Q: What does PBEsol give for La2BiSb2 (Immm)?
A: The elastic Debye temperature θD is 207.7 K.